Relaxed structures from a DFT study of Cr on B's site in BAs (F-43m)

They can include metastable forms and reference structures, such as a clean host or a free molecule. Learned potentials proposed many of the starting structures, and made any amorphous part.

A periodic cell (As128B127Cr, charge -1, net moment 4 μB), relaxed in HSE06:
256
Lattice="-9.5425 9.5425 9.5425 9.5425 -9.5425 9.5425 9.5425 9.5425 -9.5425" pbc="T T T"
As 8.204 8.204 -8.129
B 9.529 7.088 -7.08
B 7.088 9.53 -7.08
As 10.731 8.344 -5.96
As 8.344 10.731 -5.96
As 8.35 5.913 -5.912
As 5.913 8.35 -5.912
B 4.768 4.768 -4.767
B 7.148 7.148 -4.757
B 9.54 9.54 -4.768
B 9.539 4.736 -4.736
B 4.736 9.539 -4.736
As 3.575 3.576 -3.575
As 8.35 3.558 -3.557
As 13.114 3.583 -3.582
As 5.959 5.959 -3.568
As 10.731 5.96 -3.574
As 3.558 8.35 -3.557
As 8.347 8.347 -3.576
As 5.96 10.731 -3.574
As 3.583 13.114 -3.582
B 4.775 2.383 -2.384
B 9.542 2.374 -2.373
B 14.304 2.395 -2.39
B 2.383 4.775 -2.384
B 7.157 4.766 -2.378
B 11.923 4.775 -2.383
B 4.766 7.157 -2.378
B 9.54 7.157 -2.383
B 2.374 9.542 -2.373
B 7.157 9.54 -2.383
B 4.775 11.923 -2.383
B 2.395 14.304 -2.39
As 8.35 1.187 -1.188
As 13.121 1.195 -1.193
As 5.965 3.578 -1.19
As 10.734 3.577 -1.19
As 3.578 5.965 -1.19
As 8.349 5.964 -1.19
As 1.187 8.35 -1.187
As 5.964 8.349 -1.19
As 3.577 10.734 -1.19
As 1.195 13.122 -1.193
B 14.314 0.004 0.004
B 2.403 2.403 0.003
B 7.157 2.385 0.002
B 11.928 2.386 0
B 4.781 4.781 0.003
B 9.542 4.771 0.002
B 2.384 7.157 0.002
B 7.16 7.16 0.002
B 4.771 9.542 0.002
B 9.541 9.541 0.001
B 2.386 11.928 0
B 0.004 14.314 0.004
As 8.35 -1.188 1.187
As 13.121 -1.193 1.195
As 5.963 1.193 1.193
As 10.736 1.19 1.19
As 15.51 1.193 1.193
As 3.592 3.592 1.187
As 8.349 3.578 1.194
As 13.118 3.582 1.191
As 1.192 5.963 1.193
As 5.969 5.97 1.194
As 10.733 5.966 1.193
As -1.188 8.35 1.187
As 3.578 8.349 1.194
As 8.35 8.351 1.194
As 1.189 10.736 1.19
As 5.966 10.733 1.193
As -1.193 13.122 1.195
As 3.582 13.118 1.191
As 1.193 15.51 1.193
As 1.251 1.251 1.251
B 4.775 -2.385 2.383
B 9.542 -2.373 2.374
B 14.304 -2.39 2.395
B 2.403 0.002 2.403
B 7.157 0.002 2.385
B 11.928 0 2.386
B 0.002 2.403 2.403
B 4.771 2.387 2.387
B 9.543 2.379 2.379
B 14.313 2.383 2.383
B -2.385 4.775 2.383
B 2.387 4.772 2.387
B 7.158 4.774 2.387
B 11.927 4.769 2.382
B 0.002 7.157 2.385
B 4.773 7.158 2.387
B 9.542 7.158 2.387
B -2.373 9.542 2.374
B 2.379 9.543 2.379
B 7.157 9.543 2.387
B 0 11.928 2.386
B 4.769 11.927 2.382
B -2.39 14.304 2.395
B 2.383 14.313 2.383
As 3.575 -3.575 3.576
As 8.35 -3.558 3.558
As 13.114 -3.582 3.583
As 5.965 -1.19 3.578
As 10.734 -1.19 3.577
As 3.592 1.187 3.592
As 8.349 1.194 3.578
As 13.118 1.191 3.582
As -3.575 3.576 3.576
As 1.187 3.592 3.592
As 5.965 3.58 3.58
As 10.735 3.567 3.567
As -1.19 5.965 3.578
As 3.58 5.965 3.58
As 8.351 5.964 3.581
As -3.558 8.35 3.558
As 1.194 8.349 3.578
As 5.964 8.352 3.581
As -1.19 10.734 3.577
As 3.567 10.735 3.567
As -3.582 13.114 3.583
As 1.191 13.118 3.582
B 9.539 -4.736 4.737
B -4.736 9.539 4.737
B 4.768 -4.767 4.768
B 2.383 -2.385 4.775
B 7.157 -2.378 4.766
B 11.923 -2.383 4.775
B 4.781 0.003 4.781
B 9.542 0.002 4.771
B -2.385 2.383 4.775
B 2.386 2.387 4.772
B 7.158 2.387 4.774
B 11.927 2.382 4.769
B -4.767 4.768 4.768
B 0.003 4.781 4.781
B 4.775 4.775 4.775
B 9.547 4.752 4.752
B -2.379 7.157 4.766
B 2.387 7.158 4.774
B 7.164 7.164 4.779
B 0.002 9.542 4.771
B 4.751 9.547 4.752
B -2.383 11.923 4.775
B 2.382 11.927 4.769
As 8.35 -5.912 5.913
As 10.739 5.935 5.935
As -5.912 8.35 5.913
As 5.935 10.74 5.935
As 5.959 -3.568 5.959
As 10.731 -3.574 5.96
As 3.578 -1.19 5.965
As 8.349 -1.19 5.964
As 1.192 1.193 5.963
As 5.969 1.194 5.97
As 10.733 1.193 5.966
As -1.19 3.578 5.965
As 3.58 3.58 5.965
As 8.351 3.581 5.964
As -3.568 5.959 5.959
As 1.193 5.97 5.97
As 5.97 5.97 5.97
As -1.191 8.349 5.964
As 3.58 8.351 5.964
As 8.36 8.361 5.975
As -3.574 10.731 5.96
As 1.193 10.733 5.966
B 9.53 -7.08 7.088
B 7.148 -4.757 7.148
B -4.758 7.148 7.148
B 9.572 7.125 7.125
B -7.08 9.53 7.088
B 7.124 9.572 7.125
B 4.766 -2.378 7.157
B 9.54 -2.383 7.157
B 2.384 0.002 7.157
B 7.16 0.002 7.16
B 0.002 2.385 7.157
B 4.773 2.387 7.158
B 9.542 2.387 7.158
B -2.379 4.766 7.157
B 2.387 4.774 7.158
B 7.164 4.779 7.165
B 0.002 7.16 7.16
B 4.779 7.164 7.165
B -2.384 9.54 7.157
B 2.387 9.543 7.158
As 8.204 -8.129 8.205
As -8.129 8.204 8.204
As 10.731 -5.96 8.344
As 8.347 -3.576 8.347
As 1.187 -1.188 8.35
As 5.964 -1.19 8.35
As -1.188 1.187 8.35
As 3.578 1.194 8.35
As 1.194 3.578 8.35
As -1.191 5.964 8.35
As -3.576 8.347 8.347
As -5.96 10.731 8.344
As 5.913 -5.912 8.35
As 3.558 -3.558 8.35
As 8.35 1.194 8.351
As -3.558 3.558 8.35
As 5.964 3.581 8.352
As -5.912 5.913 8.35
As 3.58 5.964 8.352
As 8.36 5.975 8.361
As 1.194 8.351 8.351
As 5.974 8.361 8.361
Cr 9.435 9.436 9.436
B 7.088 -7.08 9.53
B 9.54 -4.768 9.54
B 4.736 -4.736 9.539
B 2.374 -2.373 9.542
B 7.156 -2.383 9.541
B 4.771 0.002 9.542
B 9.541 0.001 9.541
B -2.373 2.374 9.542
B 2.379 2.379 9.543
B 7.157 2.387 9.543
B -4.736 4.736 9.539
B 0.002 4.771 9.542
B 4.751 4.751 9.547
B -7.08 7.088 9.53
B -2.384 7.157 9.541
B 2.387 7.158 9.543
B -4.769 9.54 9.54
B 0.001 9.541 9.541
B 7.124 7.124 9.572
As 8.344 -5.96 10.731
As 5.96 -3.574 10.732
As 3.577 -1.19 10.735
As 1.189 1.19 10.736
As 5.966 1.193 10.734
As -1.19 3.577 10.735
As 3.567 3.567 10.735
As 5.935 5.935 10.74
As -3.574 5.96 10.732
As 1.193 5.966 10.734
As -5.96 8.344 10.731
B 4.775 -2.383 11.923
B 2.385 0 11.928
B 0 2.386 11.928
B 4.769 2.382 11.927
B -2.383 4.775 11.923
B 2.382 4.769 11.927
As 3.583 -3.582 13.114
As 1.195 -1.193 13.122
As -1.193 1.195 13.122
As 3.582 1.191 13.118
As -3.582 3.583 13.114
As 1.191 3.582 13.118
B 2.395 -2.39 14.304
B 0.004 0.004 14.314
B -2.39 2.395 14.304
B 2.383 2.383 14.313
As 1.193 1.193 15.51

A periodic cell (As128B127Cr, charge +1, net moment 2 μB), relaxed in DD-r2SCAN (10.7% exact exchange):
256
Lattice="-9.5466 9.5466 9.5466 9.5466 -9.5466 9.5466 9.5466 9.5466 -9.5466" pbc="T T T"
As 8.214 8.215 -8.214
B 9.555 7.117 -7.117
B 7.116 9.556 -7.117
As 8.348 5.935 -5.935
As 5.935 8.348 -5.935
B 4.772 4.773 -4.773
B 9.55 4.756 -4.755
B 7.157 7.157 -4.764
B 4.755 9.55 -4.755
As 3.579 3.58 -3.58
As 8.353 3.571 -3.571
As 13.12 3.583 -3.583
As 5.963 5.964 -3.574
As 10.739 5.964 -3.575
As 3.57 8.353 -3.571
As 8.351 8.352 -3.575
As 5.964 10.739 -3.575
As 3.582 13.121 -3.583
B 4.779 2.39 -2.389
B 9.547 2.382 -2.382
B 14.311 2.389 -2.389
B 2.389 4.78 -2.389
B 7.162 4.773 -2.385
B 11.931 4.774 -2.384
B 4.772 7.163 -2.385
B 9.546 7.16 -2.384
B 2.381 9.548 -2.382
B 7.159 9.547 -2.384
B 4.773 11.932 -2.384
B 2.389 14.311 -2.389
As 3.593 1.194 -1.194
As 8.354 1.192 -1.191
As 13.121 1.195 -1.194
As 1.194 3.594 -1.194
As 5.971 3.582 -1.192
As 10.738 3.58 -1.192
As 3.582 5.971 -1.192
As 8.354 5.967 -1.192
As 1.191 8.354 -1.191
As 5.967 8.354 -1.192
As 3.579 10.739 -1.192
As 1.194 13.121 -1.194
Cr 0 0 0
B 4.781 0 0
B 9.546 0 0
B 14.311 0 0
B 2.429 2.43 -0.009
B 7.162 2.387 0
B 11.93 2.387 0.001
B -0.001 4.781 0
B 4.791 4.791 -0.004
B 9.546 4.773 0
B 2.387 7.162 0
B 7.164 7.165 -0.001
B -0.001 9.547 0
B 4.773 9.547 0
B 2.387 11.931 0.001
B -0.001 14.312 0
As 3.593 -1.194 1.194
As 8.354 -1.192 1.192
As 13.121 -1.195 1.195
As 5.971 1.195 1.195
As 10.739 1.192 1.192
As 15.499 1.194 1.195
As -1.195 3.594 1.195
As 3.611 3.611 1.198
As 8.354 3.58 1.192
As 13.121 3.582 1.193
As 1.194 5.972 1.195
As 5.975 5.976 1.194
As 10.738 5.967 1.192
As -1.192 8.354 1.192
As 3.579 8.355 1.192
As 8.355 8.355 1.193
As 1.191 10.739 1.192
As 5.967 10.739 1.192
As -1.195 13.121 1.195
As 3.582 13.122 1.193
As 1.194 15.5 1.195
As 1.332 1.332 1.332
B 4.779 -2.39 2.39
B 9.547 -2.382 2.382
B 14.311 -2.389 2.389
B 2.429 -0.009 2.43
B 7.162 0 2.387
B 11.93 0 2.387
B -0.01 2.43 2.43
B 4.781 2.389 2.389
B 9.545 2.382 2.382
B 14.313 2.39 2.39
B -2.39 4.78 2.39
B 2.389 4.782 2.389
B 7.161 4.774 2.384
B 11.93 4.773 2.385
B -0.001 7.162 2.387
B 4.773 7.162 2.384
B 9.546 7.16 2.385
B -2.382 9.548 2.382
B 2.381 9.546 2.382
B 7.159 9.546 2.385
B 0 11.931 2.387
B 4.772 11.93 2.385
B -2.39 14.311 2.389
B 2.389 14.314 2.39
As 3.579 -3.58 3.58
As 8.353 -3.571 3.571
As 13.12 -3.583 3.583
As 1.194 -1.194 3.594
As 5.971 -1.193 3.583
As 10.738 -1.192 3.58
As -1.195 1.194 3.594
As 3.611 1.198 3.611
As 8.354 1.192 3.58
As 13.121 1.193 3.583
As -3.58 3.58 3.58
As 1.198 3.611 3.611
As 5.972 3.583 3.583
As 10.739 3.571 3.571
As -1.193 5.971 3.583
As 3.583 5.973 3.583
As 8.353 5.964 3.575
As -3.571 8.353 3.571
As 1.192 8.355 3.58
As 5.964 8.354 3.575
As -1.193 10.739 3.58
As 3.57 10.74 3.571
As -3.584 13.121 3.583
As 1.192 13.122 3.583
B 4.772 -4.773 4.773
B 9.55 -4.756 4.756
B 2.389 -2.389 4.78
B 7.162 -2.385 4.773
B 11.931 -2.384 4.774
B -0.001 0 4.782
B 4.791 -0.004 4.791
B 9.546 0 4.773
B -2.39 2.39 4.78
B 2.389 2.389 4.782
B 7.161 2.384 4.774
B 11.93 2.385 4.773
B -4.773 4.773 4.773
B -0.004 4.791 4.791
B 4.773 4.774 4.774
B 9.542 4.756 4.756
B -2.386 7.163 4.773
B 2.383 7.162 4.774
B 7.157 7.157 4.767
B -0.001 9.547 4.774
B 4.755 9.543 4.756
B -4.756 9.55 4.756
B -2.384 11.932 4.774
B 2.384 11.931 4.773
As 8.348 -5.935 5.936
As 10.744 5.935 5.936
As -5.936 8.348 5.936
As 5.935 10.745 5.936
As 5.963 -3.574 5.964
As 10.739 -3.575 5.964
As 3.582 -1.193 5.972
As 8.354 -1.192 5.967
As 1.194 1.195 5.972
As 5.975 1.193 5.976
As 10.738 1.192 5.967
As -1.193 3.582 5.972
As 3.583 3.583 5.973
As 8.353 3.575 5.964
As -3.575 5.964 5.964
As 1.193 5.976 5.976
As 5.966 5.967 5.967
As -1.193 8.354 5.967
As 3.575 8.354 5.964
As 8.352 8.352 5.953
As -3.576 10.739 5.964
As 1.192 10.739 5.967
B 9.555 -7.117 7.117
B 9.537 7.117 7.117
B 7.116 9.537 7.117
B -7.117 9.556 7.117
B 7.157 -4.765 7.158
B 4.772 -2.385 7.163
B 9.546 -2.384 7.16
B 2.387 0 7.162
B 7.164 -0.001 7.165
B -0.001 2.387 7.162
B 4.773 2.384 7.162
B 9.546 2.384 7.16
B -2.386 4.773 7.163
B 2.383 4.774 7.162
B 7.157 4.767 7.157
B -4.765 7.157 7.158
B -0.001 7.165 7.165
B 4.766 7.157 7.157
B -2.385 9.547 7.16
B 2.384 9.546 7.16
As 8.214 -8.215 8.215
As -8.215 8.215 8.215
As 5.935 -5.935 8.349
As -5.936 5.935 8.349
As 3.57 -3.571 8.353
As 8.351 -3.575 8.352
As 1.191 -1.192 8.354
As 5.967 -1.192 8.355
As -1.192 1.192 8.354
As 3.579 1.192 8.355
As 8.355 1.193 8.355
As -3.571 3.571 8.354
As 1.192 3.58 8.355
As 5.964 3.575 8.354
As -1.193 5.967 8.355
As 3.575 5.964 8.354
As 8.352 5.953 8.353
As -3.575 8.352 8.352
As 1.192 8.355 8.355
As 5.952 8.352 8.353
B 2.381 -2.382 9.548
B 7.159 -2.384 9.547
B -0.001 0 9.547
B 4.773 0 9.547
B -2.382 2.382 9.548
B 2.381 2.382 9.546
B 7.159 2.384 9.546
B -0.001 4.773 9.547
B 4.755 4.756 9.543
B 7.116 7.117 9.538
B -2.385 7.16 9.547
B 2.384 7.16 9.546
B 7.116 -7.117 9.556
B 4.755 -4.756 9.551
B -4.756 4.756 9.551
B -7.117 7.117 9.556
As 5.964 -3.575 10.739
As 3.579 -1.192 10.739
As 1.191 1.192 10.739
As 5.967 1.192 10.739
As -1.193 3.58 10.739
As 3.57 3.571 10.74
As 5.935 5.935 10.745
As -3.576 5.964 10.739
As 1.192 5.967 10.739
B 4.773 -2.384 11.932
B 2.387 0 11.931
B 0 2.387 11.931
B 4.772 2.385 11.931
B -2.384 4.774 11.932
B 2.384 4.773 11.931
As 3.582 -3.583 13.121
As 1.194 -1.195 13.122
As -1.195 1.195 13.122
As 3.582 1.193 13.122
As -3.584 3.583 13.121
As 1.192 3.582 13.122
B 2.389 -2.389 14.311
B -0.001 0 14.312
B -2.39 2.389 14.311
B 2.389 2.39 14.314
As 1.194 1.194 15.5

A periodic cell (As128B127Cr, net moment 3 μB), relaxed in DD-r2SCAN (10.7% exact exchange):
256
Lattice="-9.5466 9.5466 9.5466 9.5466 -9.5466 9.5466 9.5466 9.5466 -9.5466" pbc="T T T"
B 4.77 4.771 -4.772
B 7.154 7.154 -4.768
As 3.58 3.58 -3.578
As 8.354 3.568 -3.57
As 13.123 3.582 -3.582
As 5.963 5.964 -3.575
As 10.738 5.967 -3.584
As 8.352 8.353 -3.583
As 5.967 10.738 -3.584
As 3.582 13.123 -3.582
B 4.785 2.392 -2.39
B 9.547 2.381 -2.38
B 14.314 2.389 -2.387
B 2.391 4.785 -2.39
B 7.165 4.774 -2.386
B 11.931 4.777 -2.389
B 4.774 7.166 -2.386
B 9.548 7.161 -2.39
B 2.38 9.547 -2.38
B 7.161 9.548 -2.39
B 4.776 11.932 -2.389
B 2.388 14.315 -2.387
As 3.597 1.206 -1.194
As 8.354 1.191 -1.19
As 13.122 1.194 -1.194
As 1.205 3.598 -1.194
As 5.977 3.589 -1.192
As 10.739 3.581 -1.194
As 3.588 5.977 -1.192
As 8.357 5.971 -1.195
As 1.191 8.355 -1.19
As 5.97 8.358 -1.195
As 3.581 10.74 -1.194
As 1.193 13.123 -1.194
B 4.781 0.005 -0.001
B 9.546 0 0.002
B 7.164 2.39 0
B 11.931 2.388 0
B 2.496 2.497 -0.009
B 0.005 4.782 -0.001
B 4.82 4.82 -0.001
B 9.548 4.776 -0.001
B 2.389 7.165 0
B 7.176 7.176 -0.001
B -0.001 9.547 0.002
B 4.775 9.549 -0.001
B 2.387 11.932 0
Cr -0.001 0 0.201
As 3.589 -1.188 1.191
As 8.353 -1.193 1.192
As 5.973 1.198 1.195
As 10.739 1.193 1.192
As 15.504 1.188 1.191
As -1.189 3.589 1.191
As 8.356 3.582 1.193
As 13.123 3.582 1.193
As 3.651 3.652 1.193
As 1.197 5.974 1.195
As 5.994 5.994 1.194
As 10.74 5.968 1.193
As -1.194 8.354 1.192
As 3.582 8.357 1.193
As 8.36 8.36 1.194
As 1.192 10.739 1.192
As 5.968 10.74 1.193
As 3.581 13.124 1.193
As 1.188 15.504 1.191
As 1.418 1.418 1.298
B 4.776 -2.385 2.385
B 9.545 -2.384 2.383
B 2.437 0.018 2.416
B 7.162 0 2.387
B 11.93 0 2.387
B 16.655 -0.018 2.416
B 0.017 2.438 2.416
B 4.79 2.4 2.389
B 9.547 2.384 2.383
B 14.316 2.385 2.385
B -2.386 4.777 2.385
B 2.399 4.791 2.389
B 7.168 4.78 2.386
B 11.932 4.773 2.386
B 0 7.163 2.387
B 4.78 7.168 2.386
B 9.548 7.162 2.388
B -2.385 9.546 2.383
B 2.384 9.547 2.383
B 7.161 9.549 2.388
B -0.001 11.93 2.387
B 4.773 11.932 2.386
B 2.385 14.316 2.385
B -0.019 16.655 2.416
As 8.353 -3.574 3.574
As 13.114 -3.586 3.585
As 1.184 -1.184 3.565
As 5.97 -1.192 3.581
As 10.737 -1.193 3.579
As 15.475 -1.2 3.61
As -1.185 1.184 3.565
As 3.617 1.2 3.61
As 8.355 1.192 3.579
As 13.122 1.192 3.581
As 1.2 3.617 3.61
As 5.978 3.586 3.585
As 10.739 3.574 3.574
As -1.193 5.971 3.581
As 3.586 5.978 3.585
As 8.357 5.967 3.581
As -3.575 8.353 3.574
As 1.192 8.355 3.579
As 5.967 8.357 3.581
As -1.193 10.738 3.579
As 3.573 10.74 3.574
As 1.192 13.122 3.581
As -1.201 15.476 3.61
B 4.771 -4.771 4.771
B 9.546 -4.761 4.763
B 2.382 -2.382 4.762
B 7.161 -2.386 4.773
B 11.928 -2.385 4.775
B -0.001 0 4.769
B 4.795 0.001 4.791
B 9.546 0 4.773
B 14.297 -0.001 4.791
B -2.383 2.382 4.762
B 2.392 2.392 4.779
B 7.164 2.385 4.775
B 11.931 2.385 4.773
B -4.772 4.771 4.771
B 0.001 4.796 4.791
B 4.775 4.776 4.774
B 9.546 4.76 4.763
B -2.386 7.162 4.773
B 2.384 7.165 4.775
B 7.159 7.16 4.773
B -4.761 9.546 4.763
B -0.001 9.547 4.773
B 4.76 9.547 4.763
B -2.385 11.928 4.775
B 2.385 11.932 4.773
B -0.002 14.298 4.791
As 8.354 -5.945 5.951
As 5.964 -3.577 5.964
As 10.738 -3.574 5.965
As 3.579 -1.192 5.963
As 8.354 -1.193 5.967
As 13.114 -1.192 5.977
As 1.193 1.194 5.963
As 5.978 1.192 5.977
As 10.739 1.192 5.967
As -1.192 3.579 5.963
As 3.582 3.583 5.971
As 8.354 3.574 5.965
As 10.738 5.945 5.951
As -3.577 5.964 5.964
As 1.192 5.978 5.977
As 5.966 5.966 5.968
As -5.946 8.355 5.951
As -1.193 8.354 5.967
As 3.574 8.354 5.965
As 8.351 8.352 5.966
As -3.575 10.739 5.965
As 1.192 10.739 5.967
As 5.945 10.738 5.951
B 9.551 -7.129 7.138
B 9.541 7.129 7.138
B 7.129 9.541 7.138
B -7.13 9.552 7.138
B 7.157 -4.768 7.159
B 4.769 -2.385 7.158
B 9.546 -2.384 7.161
B 2.385 -0.002 7.156
B 7.165 -0.001 7.166
B -0.002 2.385 7.156
B 4.772 2.381 7.16
B 9.546 2.384 7.161
B -2.386 4.77 7.158
B 2.38 4.772 7.16
B 7.154 4.761 7.157
B -4.769 7.158 7.159
B -0.001 7.166 7.166
B 4.761 7.155 7.157
B -2.385 9.546 7.161
B 2.384 9.547 7.161
As 5.947 -5.948 8.354
As 3.573 -3.573 8.352
As 8.352 -3.576 8.353
As 1.191 -1.192 8.351
As 5.965 -1.193 8.353
As -1.192 1.192 8.351
As 3.575 1.189 8.352
As 8.355 1.192 8.357
As -3.574 3.573 8.352
As 1.188 3.576 8.352
As 5.957 3.569 8.355
As -5.948 5.948 8.354
As 8.34 5.949 8.352
As -1.194 5.965 8.353
As 3.569 5.958 8.355
As 5.948 8.341 8.352
As -3.577 8.353 8.353
As 1.191 8.355 8.357
B 7.135 -7.136 9.546
B 4.761 -4.761 9.547
B 2.382 -2.383 9.546
B 7.158 -2.385 9.546
B -0.001 0 9.546
B 4.77 -0.002 9.546
B -2.383 2.383 9.546
B 2.37 2.37 9.546
B 7.156 2.382 9.547
B 4.726 4.726 9.546
B -4.762 4.761 9.547
B -0.003 4.771 9.546
B 9.541 4.765 9.545
B 7.049 7.05 9.537
B -7.137 7.136 9.546
B -2.386 7.159 9.546
B 2.381 7.157 9.547
B 4.764 9.541 9.545
As 5.964 -3.577 10.739
As 3.578 -1.194 10.74
As 1.186 1.186 10.741
As 5.964 1.19 10.74
As -1.194 3.578 10.74
As 3.552 3.552 10.74
As 8.348 3.573 10.741
As 5.894 5.895 10.74
As -3.578 5.965 10.739
As 1.189 5.964 10.74
As 3.572 8.349 10.741
As 8.128 8.128 10.844
B 4.773 -2.386 11.933
B 2.384 -0.002 11.934
B -0.003 2.385 11.934
B 4.766 2.378 11.933
B -2.386 4.773 11.933
B 2.378 4.766 11.933
B 7.146 4.756 11.936
B 4.755 7.147 11.936
As 5.968 -5.968 13.121
As 3.581 -3.581 13.126
As 1.193 -1.194 13.129
As -1.195 1.194 13.129
As 3.579 1.189 13.127
As -3.582 3.581 13.126
As 1.189 3.579 13.127
As 5.96 3.568 13.131
As -5.969 5.968 13.121
B 2.387 -2.388 14.321
B -0.001 0 14.322
B -2.388 2.388 14.321
B 2.386 2.387 14.32
As 1.194 1.195 15.512
As 1.271 -1.272 17.808
As -1.273 1.272 17.808
